Simulation summary

Calculations on a freestanding 3.12 nm (111) film of purple plague (Fm-3m) (27 atomic layers, both faces Al-terminated and cut 0.87 Å above the next Au layer) with PBEsol + non-self-consistent spin-orbit coupling on rescaled r2SCAN geometries yield a density of states at the Fermi level of 0.454 states/(eV atom).